Formula & Space group & System & Method & Remark & Result \\
\hline
NiAs-type NbS & P63/mmc & (10-10) surface, 11.3 Å film & r2SCAN & - & electronic DOS in a window of about ±0.2 eV centered on the Fermi energy 0.582 states/eV per atom \\
monoclinic CoNi4(100) surface & C2/m, No. 12 & thickness t = 7.1 Å & PBEsol & - & electronic DOS in a window of about ±0.2 eV centered on the Fermi energy 1.419 states/eV per atom; spin polarization P close to the Fermi level -77.47 %; largest atomic spin magnetic moment 1.772 Bohr magnetons \\
orthorhombic Fe4Co3PtNi2(010) surface & Amm2, No. 38 & thickness t = 5.4 Å & PBEsol & doubtful & electronic DOS in a window of about ±0.2 eV centered on the Fermi energy 1.156 states/eV per atom; spin polarization P close to the Fermi level -69.00 % \\
trigonal WMoRu6(10-11) surface & P-3m1, No. 164 & thickness t = 8.3 Å & r2SCAN & - & electronic DOS in a window of about ±0.2 eV centered on the Fermi energy 1.026 states/eV per atom \\
tetragonal TaNbIn & I4mm, No. 107 & - & HSE06 & - & electronic DOS in a window of about ±0.2 eV centered on the Fermi energy 0.531 states/eV per atom; average band velocity magnitude at E_F 5.058 10⁵ m/s \\
tetragonal Sc3CuAl2(101) surface & P4/mmm, No. 123 & thickness t = 9.2 Å & HISS & - & electronic DOS in a window of about ±0.2 eV centered on the Fermi energy 0.439 states/eV per atom \\
tetragonal Ti2Ag5(110) surface & I4/mmm, No. 139 & thickness t = 10.2 Å & WC & - & electronic DOS in a window of about ±0.2 eV centered on the Fermi energy 0.706 states/eV per atom \\
Ta4Mo3 & C2/m & - & LDA & - & electronic DOS in a window of about ±0.2 eV centered on the Fermi energy 0.699 states/eV per atom \\
trigonal Ir5Pd & P-3m1, No. 164 & - & PBEsol & - & electronic DOS in a window of about ±0.2 eV centered on the Fermi energy 1.013 states/eV per atom \\
orthorhombic Ti3Ta(100) surface & Imm2, No. 44 & thickness t = 5.6 Å & r2SCAN & - & electronic DOS in a window of about ±0.2 eV centered on the Fermi energy 1.410 states/eV per atom \\
Ca4Mg & I4/m & - & TM & - & electronic DOS in a window of about ±0.2 eV centered on the Fermi energy 1.164 states/eV per atom \\
MgPdGa & Pnma & (010) surface, 8.3 Å film & PBEsol & doubtful & electronic DOS in a window of about ±0.2 eV centered on the Fermi energy 0.332 states/eV per atom \\
rhombohedral Ca2LaN2(11-20) surface & R-3m, No. 166 & thickness t = 5.5 Å & HSE06 & - & electronic DOS in a window of about ±0.2 eV centered on the Fermi energy 0.279 states/eV per atom \\
Ru3CoAl4 & - & (100) film, about 8 Å thick ({110} on the underlying cubic axes) & PBEsol & - & electronic DOS in a window of about ±0.2 eV centered on the Fermi energy 0.942 states/eV per atom \\
tetragonal TiRu2Ni3Al4 & P4mm, No. 99 & - & HSE06 & - & electronic DOS in a window of about ±0.2 eV centered on the Fermi energy 0.302 states/eV per atom \\
hexagonal ScZrSnC(11-20) surface & P-6m2, No. 187 & thickness t = 5.0 Å & HSE06 & - & electronic DOS in a window of about ±0.2 eV centered on the Fermi energy 0.467 states/eV per atom \\
hexagonal Hf3Ir2RhAl3(10-10) surface & P-62m, No. 189 & thickness t = 18.6 Å & PBEsol & - & electronic DOS in a window of about ±0.2 eV centered on the Fermi energy 0.620 states/eV per atom \\
monoclinic Co2Pt4CuAl(010) surface & Cm, No. 8 & thickness t = 4.1 Å & HSE06 & - & electronic DOS in a window of about ±0.2 eV centered on the Fermi energy 0.257 states/eV per atom; spin polarization P close to the Fermi level 8.12 %; largest atomic spin magnetic moment 2.607 Bohr magnetons \\
monoclinic Y2Fe2CSn2(010) surface & C2/m, No. 12 & thickness t = 8.1 Å & PBEsol & - & electronic DOS in a window of about ±0.2 eV centered on the Fermi energy 0.805 states/eV per atom; spin polarization P close to the Fermi level -13.08 %; largest atomic spin magnetic moment 1.373 Bohr magnetons \\
hexagonal Zr3Ni4Si2 & P-62m, No. 189 & - & r2SCAN & - & electronic DOS in a window of about ±0.2 eV centered on the Fermi energy 0.849 states/eV per atom \\
trigonal SrAu2AgZn2 & P-3m1, No. 164 & - & PBEsol & - & electronic DOS in a window of about ±0.2 eV centered on the Fermi energy 0.374 states/eV per atom \\
tetragonal MnAu3 & I4/mmm, No. 139 & - & HSE06 & - & electronic DOS in a window of about ±0.2 eV centered on the Fermi energy 0.287 states/eV per atom; spin polarization P close to the Fermi level -16.98 %; largest atomic spin magnetic moment 4.518 Bohr magnetons \\
hexagonal IrZnIn2 & P63/mmc, No. 194 & - & PBEsol & - & electronic DOS in a window of about ±0.2 eV centered on the Fermi energy 0.224 states/eV per atom; VRH shear modulus G 43.63 GPa; Young's modulus E in the Hill approximation 117.6 GPa; C11 195.6 GPa; C12 130.4 GPa; C13 70.49 GPa \\
triclinic Ag7Cu2 & P-1, No. 2 & - & PBEsol & - & electronic DOS in a window of about ±0.2 eV centered on the Fermi energy 0.255 states/eV per atom \\